{"compound": "HCO adsorbed on Ru(0001) precovered with 5.9 O per nm²", "system": "1.02 nm² cell", "method": "rev-vdW-DF2", "net Bader charge of the adsorbate [e]": -0.40, "change in work function due to adsorption [eV]": -0.05, "harmonic ν_max of the adsorbate [cm^-1]": 2903}
{"compound": "Rh(Me-amd)(CO)2 adsorbed on Rh(111) precovered with 5.1 C2H5 per nm²", "system": "1.57 nm² cell, Me-amd: N,N'-dimethylacetamidinate", "method": "rev-vdW-DF2", "remark": "a ligand is bound by another atom than usual", "net Bader charge of the adsorbate [e]": -0.43, "change in work function due to adsorption [eV]": -0.52, "harmonic ν_max of the adsorbate [cm^-1]": 3049}